formula, space group, case, method, remark, calculated direct band gap [eV]
tungsten thiotetrachloride, P-1, at a pressure of 1 GPa, r²SCAN, -, 1.961
KMgCuSe2, P2/c, -, r²SCAN, -, 2.654
scheelite hafnium germanate, -, -, optB88-vdW, -, 4.503
K2CaCl4, C2/m, -, HSE06, -, 6.475
Si4GeSn3, P-43m, -, r²SCAN, -, 0.690
AgAlO2, Pna21, -, PBEsol+D3(BJ), -, 0.934
Cs2KZrOH5, I4mm, -, RS-DDH, -, 5.172
YScAl2N4, P2/m, "(001) in-plane biaxial strain of +3.6%, no out-of-plane cell relaxation", GW (G₀W₀@r²SCAN), doubtful: the result may have an error that comes from the set-up or the analysis, 1.942
Ba2AuP, Fm-3m, -, HSE06, -, 1.308
CsHSe, Ama2, -, MGGAC, -, 3.976
MoSTe, R3m, "(0001) biaxial strain, ε = +2%", GW (G₀W₀@r²SCAN), -, 1.619
Y2ScInN4, Cmmm, at a pressure of 2.5 GPa, HSE06, -, 1.913